| Compound | System | Theory | Remark | Gibbs energy of the reactant complex relative to the separated reactants (25 °C) [kJ/mol] | Gibbs energy of the first intermediate relative to the separated reactants (with the bond broken and a new group on the center, 25 °C) [kJ/mol] | Gibbs energy of the second intermediate relative to the separated reactants (with the bond broken and a new group on the center, 25 °C) [kJ/mol] | Gibbs energy of the third transition state relative to the separated reactants (H transfer, 25 °C) [kJ/mol] | Gibbs energy of the product complex relative to the separated reactants (25 °C) [kJ/mol] |
|---|---|---|---|---|---|---|---|---|
| aqueous cleavage of the Ge-Ge bond of GeH2-Ge on an edge of a ten-atom cage cut from germanium and capped with H, as on a (100) face (a cluster model of germanium) by water | direct pathway with no adduct intermediate, in pure water, 3 extra water molecules treated explicitly | ωB97M-V/C-PCM//B3LYP-D4 | this method missed its lab check | 33.1 | 167.5 | 161.2 | 163.9 | 66.2 |